{"compound": "tetragonal FS3ScSr2", "space_group": "I4mm", "method": "revPBE", "remark": "doubtful", "mean electron mass [m_e]": 0.40}
{"compound": "trigonal P2PbSn", "space_group": "P3m1", "method": "DFT (LDA)", "energy of formation [eV/atom]": 0.2}